First-principles data

PBE+D3(BJ) predicts that a sheet of WSSe in R3m (2 layers) has a cleavage energy of 0.63 J/m2.

r²SCAN predicts that a (110)-oriented surface of half-Heusler LuAuSn (7.1 Å slab) (remark: doubtful: it includes the strain energy of another functional's geometry) has a surface energy of 1.38 J/m2.

PBEsol gives a (100)-oriented slab of NaAlSi (thickness ~8 Å, Sn replacing the outermost Al atoms) a density of states within about 0.2 eV of the Fermi level of 0.158 states/eV per atom.

MACE-MPA-0 (machine-learned potential) gives NbW2Mo3 in Amm2 (remark: without LO-TO splitting) a top optical phonon of 246 cm-1.